{"formula": "HfNi4Zn", "sg": "F-43m", "xc": "PET-OMat-S (machine-learned potential)", "longitudinal speed of sound in a polycrystal [km/s]": 5.106, "transverse speed of sound in a polycrystal [km/s]": 2.744, "elastic Debye temperature [K]": 390.5}
{"formula": "CdHgMgS3", "sg": "P3m1", "xc": "PBE0@PBE", "calculated smallest direct gap [eV]": 2.378}
{"formula": "KLiSn4Cl10", "sg": "I422", "xc": "MACE-MPA-0 (machine-learned potential)", "volume [Å³ per atom]": 29.0}
{"formula": "RuZrSi", "sg": "Ima2", "xc": "HSE06", "calculated band gap [eV]": 0.00, "experimental value": "RuZrSi (Fe2P type, P-62m): band gap 0 eV (a metal, no gap)"}